GGA-PBE gives Mg4HfSiO8 (#216) (remark: doubtful) a directionally averaged hole effective mass (harmonic mean) of 2.886 mₑ.
GGA-PBEsol predicts that K2BrI (#123) has a directionally averaged hole effective mass (harmonic mean) of 1.043 mₑ, a polycrystalline shear modulus in the Voigt-Reuss-Hill approximation of 6.91 GPa, a Young's modulus E in the Hill approximation of 17.69 GPa, a single-crystal elastic constant C11 of 22.36 GPa and a single-crystal elastic constant C12 of 13.95 GPa.
r²SCAN+D3(BJ) gives KI (Fm-3m) (at 3 GPa) a directionally averaged hole effective mass (harmonic mean) of 0.848 mₑ.
RPBE+D3 gives Ga3AlS6 (#8) (remark: doubtful) a directionally averaged hole effective mass (harmonic mean) of 0.902 mₑ.
optB88-vdW gives In3AlN4 (#8) a directionally averaged hole effective mass (harmonic mean) of 0.161 mₑ.
MS2 predicts that Mg4TeSeS2 (#8) (remark: doubtful) has a directionally averaged hole effective mass (harmonic mean) of 0.682 mₑ.
PBE+D3(BJ) predicts that MgSb2O6 (#65) (remark: doubtful) has a directionally averaged hole effective mass (harmonic mean) of 2.184 mₑ.
GGA-PBE predicts that BaCaSn2O6 (#123) (remark: doubtful) has a directionally averaged hole effective mass (harmonic mean) of 1.077 mₑ.
LAK gives MgZnCl4 (#115) (uniaxial ε_[110] = +2%, ε⊥ = 0) (remark: doubtful) a directionally averaged hole effective mass (harmonic mean) of 1.940 mₑ.
LDA predicts that BaSrHf2O6 (#38) (+2% biaxial strain parallel to (001), zero out-of-plane strain) (remark: doubtful) has a directionally averaged hole effective mass (harmonic mean) of 1.365 mₑ.
GGA-PBEsol gives MgZn4O5 (#82) (biaxially strained by +1% in the (001) plane) a directionally averaged hole effective mass (harmonic mean) of 0.551 mₑ, an elastic strain energy of 0.652 meV per atom and an avg. in-plane stress (+ = tension) of 0.928 GPa.
PW91 predicts that Zn2SnSiO6 (#146) (biaxially strained by +1.2% in the (0001) plane) has a directionally averaged hole effective mass (harmonic mean) of 2.566 mₑ.
GFN1-xTB (tight binding) predicts that WSSe (Cm) (-1.6% biaxial strain in the (100) plane) has a directionally averaged hole effective mass (harmonic mean) of 0.833 mₑ, an elastic strain energy of 6.415 meV per atom and an avg. in-plane stress (+ = tension) of -3.703 GPa.
r²SCAN predicts that CaGa2PbO6 (#148) (external pressure of 3 GPa) (remark: doubtful) has a directionally averaged hole effective mass (harmonic mean) of 2.184 mₑ.
r²SCAN gives Li3Te4TaO12 (P1) a directionally averaged hole effective mass (harmonic mean) of 2.551 mₑ.
GGA-PBEsol gives Ga2BP3 (#44) (external pressure of 5 GPa) a directionally averaged hole effective mass (harmonic mean) of 0.248 mₑ.
GGA-PBEsol predicts that BiFeAl2O6 (#146) (remark: not the ground state) has a directionally averaged hole effective mass (harmonic mean) of 1.720 mₑ and a maximum local spin moment of 3.901 Bohr magnetons.
revTPSS gives KCaCO3F (#187) (biaxially strained by -1% in the (0001) plane) (remark: doubtful) a directionally averaged hole effective mass (harmonic mean) of 1.410 mₑ.
GGA-PBEsol gives LaYAl2O6 (#121) a directionally averaged hole effective mass (harmonic mean) of 1.075 mₑ.
r²SCAN predicts that a 2D form of Mo2SSe3 (in-plane strain: +1.5%, biaxial) has a directionally averaged hole effective mass (harmonic mean) of 2.534 mₑ, an elastic strain energy of 6.136 meV per atom and a mean normal membrane stress (tension positive) of 2.167 N/m.
PBEsol+U predicts that Pb2SrTi3O9 (#38) (cell parameters taken from Ba2SrTi3O9) has a directionally averaged hole effective mass (harmonic mean) of 0.748 mₑ.
GGA-PBE predicts that Mg2Zn2TeSe3 (#42) (biaxially strained by +0.75% in the (001) plane) has a directionally averaged hole effective mass (harmonic mean) of 0.347 mₑ, an elastic strain energy of 0.471 meV per atom and an avg. in-plane stress (+ = tension) of 0.399 GPa.
LDA predicts that SnGe3Se3Te (#6) (-0.75% axial strain in the [010] direction) has a directionally averaged hole effective mass (harmonic mean) of 0.385 mₑ.
Experiment gives Mg2Ge (CaF2 type, Fm-3m) at ambient pressure a hole mass of 0.31 m_e (two degenerate upper valence bands, single value). r²SCAN+rVV10 gives antifluorite Mg2Ge (Fm-3m) (at 1 GPa) a directionally averaged hole effective mass (harmonic mean) of 0.207 mₑ.
r²SCAN gives PbTi2SiO8 (#156) (external pressure of 2 GPa) (remark: doubtful) a directionally averaged hole effective mass (harmonic mean) of 1.395 mₑ.
PBE+D3(BJ) gives Sb4Se3S3 (#31) (biaxially strained by -2.4% in the (010) plane) a directionally averaged hole effective mass (harmonic mean) of 0.670 mₑ, an elastic strain energy of 7.943 meV per atom and an avg. in-plane stress (+ = tension) of -2.127 GPa.
GLLB-SC predicts that zinc-blende HfC (uniaxial ε_[001] = +3%, ε⊥ = 0) (remark: doubtful) has a directionally averaged hole effective mass (harmonic mean) of 0.791 mₑ.
LDA gives BaSrTi2O6 (Amm2) (+0.75% uniaxial strain along [001]) (remark: doubtful) a directionally averaged hole effective mass (harmonic mean) of 1.211 mₑ.
GGA-PBE gives CdZnSnO4 (#26) (remark: doubtful) a directionally averaged hole effective mass (harmonic mean) of 1.700 mₑ.
GGA-PBEsol predicts that YLuO3 (#161) (remark: doubtful) has a directionally averaged hole effective mass (harmonic mean) of 1.834 mₑ.
GGA-PBE predicts that TaVO5 (#12) has a directionally averaged hole effective mass (harmonic mean) of 1.117 mₑ.
GGA-PBE predicts that kappa-Al2O3 ([001], [010] shear strain component = +1.5%) (remark: doubtful) has a directionally averaged hole effective mass (harmonic mean) of 6.223 mₑ.